DFT results

amorphous InGaZnO4 of low density (4.75 g/cm³), Ga atom (bonded to 4 O; to 5 O without the defect; 2.20 Å from the defect) at an O vacancy (charge 0; the missing O was bonded to 1 In, 1 Ga and 2 Zn; nearest metals Zn at 2.1 Å, Ga at 2.2 Å, In at 2.3 Å, Zn at 2.4 Å and Zn at 3.0 Å)
functional: DFT (r2SCAN)
remark: not checked against measurements; a learned potential made the glass; with the core hole its sign may differ
ΔE$_{B}$(Ga 1s, initial state) with respect to the pristine-film Ga average: 0.07 eV
ΔE$_{B}$(Ga 1s, initial state) with respect to the same site in the defect-free cell: -0.26 eV

tetragonal BaTiO3 (P4mm), Ge on Ti's site, in the growth that favours it most, with chemical potentials relative to the elements of 0 eV for Ge and -4.54 eV for Ti
functional: r2SCAN with HSE06 band edges
remark: the perfect host is probably unstable at 0 K; not checked against measurements
E$_{f}$(q = +2, E$_{F}$ = E$_{VBM}$): 0.32 eV
E$_{f}$(q = 0, E$_{F}$ = E$_{VBM}$): 0.75 eV
E$_{f}$(q = -2, E$_{F}$ = E$_{VBM}$): 7.76 eV
formation energy (E$_{F}$ = E$_{g}$/2): 0.75 eV